First-principles data

When SiHCl3 adsorbed on Si-terminated ZrSi2(021) (axes c < a < b) is calculated with rev-vdW-DF2, the shortest adsorbate-to-substrate H–Zr bond distance is 2.27 angstrom, the chlorine–silicon bond length in the adsorbate is 2.04 angstrom and the silicon–hydrogen bond length in the adsorbate is 1.49 angstrom.

When BaZrO3 (perovskite, 8 f.u.) with Sc-for-Zr substitution (×1) and interstitial H (×1) (cell relaxed to zero stress, most favorable configuration found, in space group Pm) is calculated with r2SCAN+rVV10 (remark: not checked against measurements), the largest O displacement magnitude u_max from ideal positions is 0.34 angstrom, the average bond length at the H sites is 0.979 angstrom, the shortest H–ligand distance is 0.979 angstrom and the effective co-ordination number of hydrogen is 1.

We ran r2SCAN on HSE06 geometries on Li on Ga's site next to Mn on Ga's site in wurtzite GaN (P63mc) (charge 0, spin 1, about Cs symmetry, nucleus: N with 1 Mn at 1.71 Å, 2 Ga at 2.00 Å and 1 Li at 2.27 Å, 1.71 Å from the atom with the most spin) and found that its e²Qq/h (¹⁴N) is 0.98 MHz and its local spin population from Voronoi analysis is -0.009 electrons.

We ran r2SCAN+rVV10//rev-vdW-DF2 on the reaction CH3CH* → CH3* + CH* on Al/Cu-terminated η2-CuAl(001) (axes b < c < a) (remark: the same calculation in rev-vdW-DF2 missed its lab check) and found that its activation energy from the adsorbed reactant is 1.91 eV.

When an O atom (neighbours Ga at 1.89 Å (which has 4 O), Ga at 1.91 Å (3 O), In at 2.38 Å (6 O), In at 2.44 Å (7 O); 3.16 Å from the defect) at an O vacancy with one H 2.6 Å away (charge 0; as H on metal; the missing O was bonded to 2 In and 1 Ga; the metals nearest to the vacant site are Ga at 1.9 Å, In at 2.3 Å, In at 2.3 Å, Ga at 3.0 Å and In at 3.4 Å) in amorphous In-Ga oxide (In:Ga = 3:1) is calculated with HSE06 on r2SCAN geometries (remark: not checked against measurements; a learned potential made the glass; this form is never the stable one in HSE06), the isotropic hyperfine interaction constant of the ¹⁷O nucleus is -39.9 MHz, the ¹⁷O hyperfine tensor eigenvalue closest to zero is -29.7 MHz, the intermediate-magnitude ¹⁷O A-tensor principal component is -30.0 MHz and the principal ¹⁷O HFCC (largest in magnitude) is -60.1 MHz.

We ran GGA-PBEsol on the band of the umbrella of CH3 bonded to N (3 modes per cell) at the reacting site after the step SiMe2(NMe2)2 → SiMe2(NMe2)* + NMe2* on adsorbate-free (0001) surface of the α polymorph of Al2O3 (slab model with a cell area of 1.4 nm²) (remark: such values missed their lab check in r2SCAN+rVV10; other bonds also changed, which the equation doesn't show; the product may have lower forms) and found that its intensity-weighted centroid of the harmonic frequencies is 1367 cm⁻¹.

We ran r²SCAN on Co substituting for Cu at the coincidence interface of Al-terminated θ-CuAl2(001) with Ti(0001) (one solute atom per 1.08 nm², matched at 3:15 surface cells, rotated by 15°, Ti strained by 0.1% and -3.6%) (remark: this method missed its lab check; an idealized interface, with no sites tried inside the Ti; the partner has distorted; the host has moments that may be an artifact; the interface was relaxed in a higher electronic state; the conductor would break within itself first; the fracture surfaces are metastable) and found that its effect of solute on work of separation, per solute atom, Rice-Wang (positive = cohesion-enhancing, negative = embrittling), Ti-side fracture surface carrying the solute is 1.89 eV and its W_sep(segregated) − W_sep(clean), solute on the Ti free surface is 0.28 J m⁻².

When the recoil ejection of Zn from the surface of reconstructed OH-terminated amorphous InGaZnO4 after substitution of OH by Br at an areal density of 3.4 nm⁻² (outward kick perpendicular to the surface on the Zn atom (3 Zn-O plus 1 Zn-Br surface bonds, 1.80 Å below the top atom), 1.16 nm² supercell at 0 K, one trajectory after 13.34 eV recoil) is calculated with r2SCAN molecular dynamics (remark: a learned potential made the glass), the attractive force drawing Zn back to the surface after 73.02 fs is 2.60 eV/Å, the attractive force drawing Zn back to the surface after 89.52 fs is 2.04 eV/Å, the attractive force drawing Zn back to the surface after 109.02 fs is 2.14 eV/Å, the attractive force drawing Zn back to the surface after 136.02 fs is 1.14 eV/Å, the attractive force drawing Zn back to the surface after 175.02 fs is 0.79 eV/Å and the attractive force drawing Zn back to the surface after 235.02 fs is 0.23 eV/Å.

We ran DD-PBE0 on HSE06 geometries on an indium-on-phosphorus antisite (In_P) in indium monophosphide (InP) (charge -1, spin 1/2, about Cs symmetry, nucleus: In with 3 P at 2.54 to 2.56 Å and 1 In at 2.79 Å, 2.79 Å from the atom with the most spin) (remark: the isotropic part lacks core polarization) and found that its A_iso(¹¹⁵In) is 911 MHz and its anisotropic ¹¹⁵In hyperfine interaction constant b (A∥ = a + 2b) is 101 MHz.

We ran LDA on Ba-deficient perovskite BaZrO3 with 1 Ba-site vacancy and 2 Ba-site Gd per 8 f.u. (lowest-energy arrangement found, fully relaxed cell, space group Pmm2, pseudocubic a ≤ b ≤ c) (remark: not checked against measurements) and found that its cell parameter a is 4.083 angstrom, its cell parameter along the b axis is 4.086 angstrom, its c is 4.099 angstrom, its V/f.u. is 68.39 Å³ and its average bond angle at anions shared by neighboring octahedra is 159.6 deg.

When the H2C2O4-mediated scission of the Ga–O bond of the Ga2O3 cluster model Ga(OH)2(H2O)-OGa(OH)2(H2O) in water (3 additional explicit waters, etchant concentration 1 mol/L, via initial coordination of the entering group to the metal) is calculated with ωB97M-V/SMD//B3LYP-D4 (remark: this method missed its lab check; includes the metal's uptake of water; the metal may hold too few waters; forms with a further bridge, which can be much lower, were left out), the Gibbs free energy of the reactant complex relative to the separated reactants at 25 °C is -26.3 kJ mol⁻¹, the ΔG_TS1 relative to the sum of the isolated reactants (Ga–O bond making, T = 25 °C) is -19.4 kJ mol⁻¹, the ΔG of the first intermediate (bond unbroken, new non-aqua ligand on the metal) vs. separated reactants at 25 °C is -45.5 kJ mol⁻¹ and the free energy of the product complex with respect to the isolated reactants at 25 °C is -69.9 kJ mol⁻¹.

We ran rev-vdW-DF2//r2SCAN+rVV10 on the reaction O(surface) + 1/2 S2(g) → S(surface) + 1/2 O2(g) on initially bare tetragonal SrTiO3(001), TiO2-ended, after replacing 9.9 O per nm² by S (in-plane supercell area: 1.21 nm2) (remark: not checked against measurements; a rebuilt layer, which a real surface needn't reach) and found that its ΔEr averaged over coverage from 0 to this value is 1.81 eV.